First-principles data

At the DFT-PBE level, iron(II) molybdate (F-43m, #216) shows a mean atomic volume of 25.8 A^3/atom.

According to DFT-r2SCAN, PbHfF7 (Pm) has a valence-band-edge weight projected onto lead s orbitals of 44 %.

At the DFT-PBE level, ScPtAl (Pnma) shows a mass per unit volume of 8.33 g/cc, a ΔE vs. competing phases of -91 meV/atom, an energy of cohesion of 5.51 eV atom⁻¹ and a total density of states (TDOS) at E_F of 0.50 per eV per atom.

According to DFT-r2SCAN, CsIO6Sn (P312, #149) has a mass per unit volume of 4.74 g/cc, a ΔE vs. competing phases of 45 meV/atom and an energy of cohesion of 3.62 eV atom⁻¹.